Calculated properties

r2SCAN predicts that CdMgSSe (P3m1, #156) has an ε(0) of 8.

PBE gives Ge2N8Si3Sn (Pm, #6) ((010)-plane biaxial strain: -2.4%) an ε(0) of 11.